Calculated properties

Q: What does r2SCAN give for monoclinic Ti4W2Al3C3 (C2/c, monoclinic)?
A: The calculated band gap is 0.00 eV.

Task: estimate the r2SCAN+U+rVV10 result for monoclinic YCrF6 (C2/m, monoclinic).
Answer: calculated band gap 4.02 eV

Task: estimate the r2SCAN+rVV10 result for triclinic InIBr2 (P-1, triclinic).
Answer: calculated band gap 2.26 eV

Task: estimate the r2SCAN result for cubic Pd4InSe8 (F-43m, cubic).
Answer: calculated band gap 0.00 eV

Task: estimate the r2SCAN result for tetragonal La6YMg (P4/mmm, tetragonal).
Answer: calculated band gap 0.00 eV

Q: What does r2SCAN give for cubic Sr5Ir6O18 (Im-3, cubic)?
A: The calculated band gap is 0.00 eV.

Task: estimate the HSE06 result for hexagonal La3GaCrS7 (P6_3, hexagonal).
Answer: calculated band gap 1.71 eV

Q: What does HSE06 give for ZrPtPb (F-43m)?
A: The calculated band gap is 1.10 eV.

Task: estimate the HSE06 result for Cs3KIn2Cl6 (C2/m).
Answer: calculated band gap 3.85 eV

Q: What does r2SCAN give for hexagonal ScNi3CuB (P6/mmm, hexagonal)?
A: The calculated band gap is 0.00 eV.

Task: estimate the HSE06 result for orthorhombic CsKLi4Sb2 (Pmm2, orthorhombic).
Answer: calculated band gap 1.33 eV

Task: estimate the r2SCAN result for rhombohedral Y2Ir3Zn (R-3m, rhombohedral).
Answer: calculated band gap 0.00 eV

Task: estimate the HSE06 result for Ba(AsF6)(BF4) (Pnma).
Answer: calculated band gap 8.15 eV

Task: estimate the r2SCAN result for tetragonal La2PdPt3Sb4 (P-4m2, tetragonal).
Answer: calculated band gap 0.00 eV

Q: What does HSE06 give for monoclinic Ba5Ag2F12 (C2/m, monoclinic)?
A: The calculated band gap is 4.62 eV.

Q: What does HSE06 give for Ba5Y8Mn4O21 (I4/m)?
A: The calculated band gap is 3.32 eV.

Q: What does HSE06 give for rhombohedral Na2PbVCl6 (R3, rhombohedral)?
A: The calculated band gap is 3.53 eV.

Task: estimate the HSE06 result for trigonal Ac2ONF (P3m1, trigonal).
Answer: calculated band gap 2.96 eV

Task: estimate the r2SCAN result for orthorhombic CoRh3Pt (Cmcm, orthorhombic).
Answer: calculated band gap 0.00 eV

Q: What does HSE06 give for monoclinic C10H11F3O2S (P2_1, monoclinic)?
A: The calculated band gap is 4.67 eV.

Q: What does HSE06 give for Sr3Mn2FeO9 (P-3m1)?
A: The calculated band gap is 0.00 eV.

Q: What does HSE06 give for monoclinic BiMnIn2Se6 (C2/c, monoclinic)?
A: The calculated band gap is 0.00 eV.

Task: estimate the r2SCAN+rVV10 result for monoclinic Na2Tl3Br5 (C2/m, monoclinic).
Answer: calculated band gap 2.73 eV

Q: What does HSE06 give for rhombohedral YbUO4 (R-3m, rhombohedral)?
A: The calculated band gap is 1.95 eV.